Calculated properties

CoPdTeO6 in P-31c by r2SCAN+U shifted to the HSE06 gap -> refractive index at long wavelengths 2.40, electronic permittivity 5.76, refractive index at 589 nm 2.56, birefringence at long wavelengths 0.249, birefringence at 589 nm 0.307, Abbe number 9.7
MgPu2O8 in C2/m, monoclinic by r2SCAN shifted to the HSE06 gap -> refractive index at long wavelengths 2.25, electronic permittivity 5.06, refractive index at 589 nm 2.37, birefringence at long wavelengths 0.674, birefringence at 589 nm 0.783, Abbe number 12
Sr2ZnBiSb in Cmc21 by r2SCAN shifted to the HSE06 gap+SOC -> refractive index at long wavelengths 3.61, electronic permittivity 13.0, refractive index at 589 nm 4.23, birefringence at long wavelengths 0.112, birefringence at 589 nm 0.291, onset of direct absorption at 1 per μm 0.40 eV
Ba2SrPuO6 in P2_1/c, monoclinic by r2SCAN shifted to the HSE06 gap -> refractive index at long wavelengths 1.98, electronic permittivity 3.92, refractive index at 589 nm 2.03, birefringence at long wavelengths 0.024, birefringence at 589 nm 0.030, Abbe number 27
K2TlUBr8 in P2/m, monoclinic by r2SCAN+U shifted to the HSE06 gap -> refractive index at long wavelengths 2.03, electronic permittivity 4.10, refractive index at 589 nm 1.95, birefringence at long wavelengths 0.570, birefringence at 589 nm 0.290, onset of direct absorption at 1 per μm 1.07 eV
RbSn2(AsO4)3 in R-3c, rhombohedral by r2SCAN shifted to the HSE06 gap -> refractive index at long wavelengths 1.69, electronic permittivity 2.85, refractive index at 589 nm 1.71, birefringence at long wavelengths 0.020, birefringence at 589 nm 0.021, Abbe number 44
FrTlCl3 in R-3, rhombohedral by r2SCAN+rVV10 shifted to the HSE06 gap -> refractive index at long wavelengths 2.06, electronic permittivity 4.25, refractive index at 589 nm 2.79, birefringence at long wavelengths 0.015, birefringence at 589 nm 0.105, onset of direct absorption at 1 per μm 2.24 eV
NaLiPo in P4/nmm, tetragonal by r2SCAN shifted to the HSE06 gap+SOC -> refractive index at long wavelengths 2.49, electronic permittivity 6.22, refractive index at 589 nm 2.75, birefringence at long wavelengths 0.005, birefringence at 589 nm 0.044, onset of direct absorption at 1 per μm 1.40 eV
RbIO3 in R3m by r2SCAN shifted to the HSE06 gap -> refractive index at long wavelengths 1.87, electronic permittivity 3.50, refractive index at 589 nm 1.92, birefringence at long wavelengths 0.179, birefringence at 589 nm 0.206, Abbe number 22
NpO2Br2 in I4/mmm, tetragonal by r2SCAN+rVV10 shifted to the HSE06 gap -> refractive index at long wavelengths 2.36, electronic permittivity 5.58, refractive index at 589 nm 2.88, birefringence at long wavelengths 0.554, birefringence at 589 nm 1.125, onset of direct absorption at 1 per μm 2.27 eV
Li2NiP2O7 in P2_1, monoclinic by r2SCAN+U shifted to the HSE06 gap -> refractive index at long wavelengths 1.60, electronic permittivity 2.57, refractive index at 589 nm 1.61, birefringence at long wavelengths 0.014, birefringence at 589 nm 0.016, Abbe number 70
ThPoS in Pnma, orthorhombic by r2SCAN+rVV10 shifted to the HSE06 gap -> refractive index at long wavelengths 3.47, electronic permittivity 12.1, refractive index at 589 nm 4.20, birefringence at long wavelengths 0.109, birefringence at 589 nm 0.181, onset of direct absorption at 1 per μm 1.06 eV
NbP4S10Cl5 in P-1 by r2SCAN+rVV10 shifted to the HSE06 gap -> refractive index at long wavelengths 2.31, electronic permittivity 5.32, refractive index at 589 nm 2.54, birefringence at long wavelengths 0.053, birefringence at 589 nm 0.128, onset of direct absorption at 1 per μm 2.11 eV
NiPtF6 in P-31c, trigonal by r2SCAN+U shifted to the HSE06 gap -> refractive index at long wavelengths 1.76, electronic permittivity 3.10, refractive index at 589 nm 1.79, birefringence at long wavelengths 0.021, birefringence at 589 nm 0.024, Abbe number 32
Ge4Se3S in P-1 by r2SCAN+rVV10 shifted to the HSE06 gap -> refractive index at long wavelengths 3.46, electronic permittivity 12.0, refractive index at 589 nm 4.41, birefringence at long wavelengths 0.078, birefringence at 589 nm 0.278, onset of direct absorption at 1 per μm 1.94 eV
CaYAgTeSe2 in Cmcm, orthorhombic by r2SCAN+rVV10 shifted to the HSE06 gap -> refractive index at long wavelengths 2.70, electronic permittivity 7.28, refractive index at 589 nm 2.97, birefringence at long wavelengths 0.011, birefringence at 589 nm 0.056, onset of direct absorption at 1 per μm 2.52 eV
RbInP2S7 in C2 by r2SCAN+rVV10 shifted to the HSE06 gap -> refractive index at long wavelengths 2.23, electronic permittivity 4.96, refractive index at 589 nm 2.33, birefringence at long wavelengths 0.075, birefringence at 589 nm 0.101, Abbe number 15
C3H2O4 in P4_12_12, tetragonal by r2SCAN+rVV10 shifted to the HSE06 gap -> refractive index at long wavelengths 1.57, electronic permittivity 2.47, refractive index at 589 nm 1.59, birefringence at long wavelengths 0.105, birefringence at 589 nm 0.116, Abbe number 47
KTiCl3 in P1, triclinic by r2SCAN+U+rVV10 shifted to the HSE06 gap -> refractive index at long wavelengths 1.74, electronic permittivity 3.03, refractive index at 589 nm 1.78, birefringence at long wavelengths 0.091, birefringence at 589 nm 0.122, onset of direct absorption at 1 per μm 2.61 eV
Rb4HBr2Cl in P2/m, monoclinic by r2SCAN+rVV10 shifted to the HSE06 gap -> refractive index at long wavelengths 1.59, electronic permittivity 2.53, refractive index at 589 nm 1.62, birefringence at long wavelengths 0.004, birefringence at 589 nm 0.004, Abbe number 31
ordered CsSrAs0.5P0.5 in P4mm, tetragonal by r2SCAN+rVV10 shifted to the HSE06 gap -> refractive index at long wavelengths 2.39, electronic permittivity 5.69, refractive index at 589 nm 2.81, birefringence at long wavelengths 0.024, birefringence at 589 nm 0.020, onset of direct absorption at 1 per μm 2.12 eV
CdGaBr5 in C2/c, monoclinic by r2SCAN+rVV10 shifted to the HSE06 gap -> refractive index at long wavelengths 1.93, electronic permittivity 3.71, refractive index at 589 nm 2.00, birefringence at long wavelengths 0.063, birefringence at 589 nm 0.069, Abbe number 18
Zn2MnTe3 in Cc, monoclinic by r2SCAN+rVV10 shifted to the HSE06 gap -> refractive index at long wavelengths 2.67, electronic permittivity 7.11, refractive index at 589 nm 2.93, birefringence at long wavelengths 0.012, birefringence at 589 nm 0.020, onset of direct absorption at 1 per μm 2.79 eV
K2Fe(PO4)2 in P-3 by r2SCAN+U shifted to the HSE06 gap -> refractive index at long wavelengths 3.23, electronic permittivity 10.4, refractive index at 589 nm 1.96, birefringence at long wavelengths 2.433, birefringence at 589 nm 1.098, onset of direct absorption at 1 per μm 0.50 eV